Crystal, Space group, Functional, Result
cesium potassium lithium phosphide (CsKLiP), R3m, DFT-PBEsol, elastic constant C44 0.99 GPa; Poisson's ratio (Hill average) 0.237
Mg-Y-Pd-Au compound MgYPdAu, F-43m, DFT-PBEsol, "elastic constant C44 20.11 GPa; Drude plasma energy (mean over directions) 6.375 eV; resistivity times mean free path, ρλ (mean over directions) 9.253 10⁻¹⁶ Ω m²; Poisson's ratio (Hill average) 0.400; longitudinal speed of sound in a polycrystal 3.724 km/s; transverse speed of sound in a polycrystal 1.522 km/s"
beryllium mercury zinc telluride (Be3HgZn2Te6), P3m1, PET-OMat-S+D3(BJ) (machine-learned potential), elastic constant C44 20.87 GPa; Poisson's ratio (Hill average) 0.290; longitudinal speed of sound in a polycrystal 3.727 km/s; transverse speed of sound in a polycrystal 2.028 km/s; elastic Debye temperature 227.6 K
Ta-Pd compound TaPd, P4/mmm, PET-OMAD-S (machine-learned potential), elastic constant C44 116.3 GPa; Poisson's ratio (Hill average) 0.297; longitudinal speed of sound in a polycrystal 4.561 km/s; transverse speed of sound in a polycrystal 2.451 km/s; elastic Debye temperature 325.1 K